- Bi2CaBa2 (space group Cmc2_1, orthorhombic): r2SCAN and r2SCAN+rVV10 highest polar longitudinal frequency 203 cm-1
- CaV2O6 (space group C2/c): DFT-r2SCAN highest polar longitudinal frequency 1042 cm-1